DFT results

We ran transition-state theory on rev-vdW-DF2//r2SCAN+rVV10 on the etch step (*O)SiF3 + H2S(g) → *OH + SiF3(SH)(g) (H2S breaking the last Si-O back bond; once the site has reacted with 1 HF) on (0001) face of alpha-quartz SiO2 bearing 9.7 geminal silanols per square nanometer (1.44 nm² cell) (remark: r2SCAN+rVV10 missed its lab check on barriers) and found that its log10 of the rate of crossing the barrier in s⁻¹ (from the gas at 1 Torr, per free site, 25 °C) is -22.8, its log10 of the rate of crossing the barrier in s⁻¹ (from the gas at 1 Torr, per free site, 250 °C) is -12.7, its log10 of the rate of crossing the barrier in s⁻¹ (from the gas at 1 Torr, per free site, 600 °C) is -7.1, its log10 of the rate constant of crossing the barrier in s⁻¹ (from the adsorbed state, 25 °C) is -18.8, its log10 of the rate constant of crossing the barrier in s⁻¹ (from the adsorbed state, 250 °C) is -6.2 and its log10 of the rate constant of crossing the barrier in s⁻¹ (from the adsorbed state, 600 °C) is 0.6. When the etch step (*Si)2(*SiH)SnF + HF(g) → (*Si)(*SiH)SnF2 + *SiH (HF breaking the Sn-Si back bond; Sn in place of the reacting Si atom) on Si(100)-(2×1), with one H on each dimer atom (1.18 nm² cell) is calculated with transition-state theory on HSE06-D3(BJ)//r2SCAN+rVV10 (remark: r2SCAN+rVV10 missed its lab check on barriers), the log10 of the rate of crossing the barrier in s⁻¹ (from the gas at 1 Torr, per free site, 25 °C) is -15.5, the log10 of the rate of crossing the barrier in s⁻¹ (from the gas at 1 Torr, per free site, 250 °C) is -7.5, the log10 of the rate of crossing the barrier in s⁻¹ (from the gas at 1 Torr, per free site, 600 °C) is -3.1, the log10 of the rate constant of crossing the barrier in s⁻¹ (from the adsorbed state, 25 °C) is -14.2, the log10 of the rate constant of crossing the barrier in s⁻¹ (from the adsorbed state, 250 °C) is -2.5 and the log10 of the rate constant of crossing the barrier in s⁻¹ (from the adsorbed state, 600 °C) is 3.8. We ran transition-state theory on HSE06-D3(BJ)//r2SCAN+rVV10 on the etch step (*N)2(*NH)Si(NH2) + HF(g) → (*N)2SiF(NH2)···*NH2 (HF adding across the Si-N back bond (to *NH)) on a-Si3N4 with 4.3 NH2/nm² and 4.3 NH/nm² (at the Si that starts bonded to N at 1.71, N at 1.71, N at 1.81 and N at 1.85 Å, 1.16 nm² cell) (remark: r2SCAN+rVV10 missed its lab check on barriers; a lower path may exist; its edge-sharing tetrahedra may be unusually reactive; one patch of a glass that a learned potential made; one site of one small amorphous model; the surface is metastable, as it has a lower form) and found that its log10 of the rate of crossing the barrier in s⁻¹ (from the gas at 1 Torr, per free site, 250 °C) is -6.8, its log10 of the rate of crossing the barrier in s⁻¹ (from the gas at 1 Torr, per free site, 600 °C) is -3.2, its log10 of the rate constant of crossing the barrier in s⁻¹ (from the adsorbed state, 25 °C) is -18.5, its log10 of the rate constant of crossing the barrier in s⁻¹ (from the adsorbed state, 250 °C) is -5.3 and its log10 of the rate constant of crossing the barrier in s⁻¹ (from the adsorbed state, 600 °C) is 1.6. We ran transition-state theory on RPBE//r2SCAN+rVV10 on the reaction NH3(g) → NH2* + H* (dissociative adsorption) at the two atoms of one dimer (bare Ge and bare Ge) on clean Si(001)-2×1 (2.36 nm² cell) (remark: r2SCAN+rVV10 missed its lab check on barriers) and found that its log10 of the rate of crossing the barrier in s⁻¹ (from the gas at 1 Torr, per free site, 400 °C) is -2.6, its log10 of the rate of crossing the barrier in s⁻¹ (from the gas at 1 Torr, per free site, 600 °C) is -1.5, its log10 of the rate of crossing the barrier in s⁻¹ (from the gas at 1 Torr, per free site, 800 °C) is -0.7 and its log10 of the rate of crossing the barrier in s⁻¹ (from the gas at 1 Torr, per free site, 1000 °C) is -0.1. When the reaction H(g) + CH3* → CH2* + H2(g) (abstraction by a radical) at a surface Si atom at a step's edge on stepped (000-1) surface of 4H-SiC (bilayer step height), all other surface sites capped by H (a neighbouring Si bears H, 2.62 nm² cell) is calculated with transition-state theory on RPBE//r2SCAN+rVV10 (remark: r2SCAN+rVV10 missed its lab check on barriers; a barrierless path may exist), the log10 of the rate of crossing the barrier in s⁻¹ (from the gas at 1 Torr, per free site, 1100 °C) is 4.8, the log10 of the rate of crossing the barrier in s⁻¹ (from the gas at 1 Torr, per free site, 1350 °C) is 4.9 and the log10 of the rate of crossing the barrier in s⁻¹ (from the gas at 1 Torr, per free site, 1600 °C) is 5.0. When the reaction GeH4(g) → GeH3* + H* (dissociative adsorption) at two bonded surface atoms (bare Ge and bare Ge) on otherwise H-covered Ge(110) (1.36 nm² cell) is calculated with transition-state theory on HSE06-D3(BJ)//r2SCAN+rVV10 with a ωB97M-V cluster correction (remark: r2SCAN+rVV10 missed its lab check on barriers), the log10 of the rate of crossing the barrier in s⁻¹ (from the gas at 1 Torr, per free site, 300 °C) is -2.6, the log10 of the rate of crossing the barrier in s⁻¹ (from the gas at 1 Torr, per free site, 400 °C) is -1.7, the log10 of the rate of crossing the barrier in s⁻¹ (from the gas at 1 Torr, per free site, 500 °C) is -1.1, the log10 of the rate constant of crossing the barrier in s⁻¹ (from the adsorbed state, 300 °C) is 3.7, the log10 of the rate constant of crossing the barrier in s⁻¹ (from the adsorbed state, 400 °C) is 4.9 and the log10 of the rate constant of crossing the barrier in s⁻¹ (from the adsorbed state, 500 °C) is 5.8.